Crystal; System; Method; Cl–Mo–Cl angle [deg]; Smallest chlorine–molybdenum–oxygen angle [deg]; Maximum bond angle θ(Cl-Mo-O) [deg]; O–Mo–O angle [deg]
gaseous MoO2Cl2(AsH3); name: (arsine)dichlorodioxomolybdenum; ωB97X-D3(BJ); 128; 99; 111; 106